- Ga7P2As3Sb2 (P1), neutral As vacancy (site 3 of 3), 28-atom cell: LDA (remark: doubtful) net spin magnetic moment per cell 0.250 μB, maximum local spin moment 0.053 μB
- paramontroseite vanadium dioxide, Mn_V center, doped with 25% manganese: HSE net spin magnetic moment per cell 6 μB, maximum local spin moment 2.821 μB
- rutile stannic oxide (P42/mnm), Li_Sn center, 1 out of 8: r2SCAN+rVV10 (remark: doubtful) net spin magnetic moment per cell 3 μB, maximum local spin moment 0.408 μB
- RhCo2Ni3Al6 (P4mm), Fe substituting for Rh, 1 in 4: GGA-PBEsol (remark: doubtful: the cells may be in different spin or electronic states, so their differences needn't come from the stated change) net spin magnetic moment per cell 0.023 μB
- thortveitite-type scandium disilicate, Ge_Sc center, 1 out of 6: GGA-PBEsol net spin magnetic moment per cell 0.999 μB, maximum local spin moment 0.334 μB
- SrTa4O11 (P6322), Mn substituting for Ta (site 2 of 2), 1 in 8: GGA-PBEsol net spin magnetic moment per cell 2 μB, maximum local spin moment 1.693 μB
- CdIn2O4 (I41/amd), Be substituting for In, 1 in 8: GGA-PBEsol net spin magnetic moment per cell 1 μB, maximum local spin moment 0.251 μB
- fergusonite yttrium niobate, Pd_Nb center, 1 out of 8: GGA-PBEsol net spin magnetic moment per cell 1 μB, maximum local spin moment 0.289 μB
- Zn2Mg2S3Se (Pm), P_S center (site 1 of 3), 1 out of 12: GGA-PBEsol net spin magnetic moment per cell 1 μB, maximum local spin moment 0.285 μB
- α-triphosphorus pentanitride (C2/c), Se_N center (site 2 of 3), 1 out of 20: LDA (remark: doubtful: the moment doesn't fit the electron count, so bands are partly filled on this k-mesh) net spin magnetic moment per cell 0.834 μB, maximum local spin moment 0.120 μB
- CsLi2Sb (Pmmn), neutral Sb vacancy, 32-atom cell: r²SCAN net spin magnetic moment per cell 1 μB, maximum local spin moment 0.035 μB
- CoI2O6 (P21), P_O center (site 1 of 6), 1 out of 24: GGA-PBEsol net spin magnetic moment per cell 11 μB, maximum local spin moment 2.489 μB
- Ti3Cu2O8 (C2/m), Li_i (q = 0) center, supercell of 26 atoms: GGA-PBEsol (remark: not the ground state) net spin magnetic moment per cell 3 μB, maximum local spin moment 0.476 μB
- molybdenum ditelluride (MoTe2) (P-6m2), Mo_Te (q = 0) center (site 2 of 4), supercell of 48 atoms: mBEEF (remark: doubtful) net spin magnetic moment per cell 0.125 μB, maximum local spin moment 0.070 μB
- ZrMnO3 (R3c), Zr_Mn (q = 0) center, supercell of 40 atoms: GGA-PBEsol net spin magnetic moment per cell 3 μB, maximum local spin moment 4.262 μB
- Ga5N2As2Sb (R3m), Si_As center (site 1 of 2), 1 out of 8: r2SCAN+D3(BJ)-ATM (remark: doubtful) net spin magnetic moment per cell 0.360 μB, maximum local spin moment 0.027 μB